First-principles data

* molecule of O2 occupying an interstice of a low-density amorphous InGaZnO4 network (mass density 5.53 g/cm³), adjacent to a void, where the charge 0 state is a triplet O2 molecule with no metal bound to either O: HISS (remark: a learned potential made the glass; not checked against measurements, and a related check on crystals missed; one site in one model) transition level below conduction band (0/-2) 0.36 eV, transition level below conduction band (0/-1) 0.54 eV, transition level below conduction band (-1/-2) 0.18 eV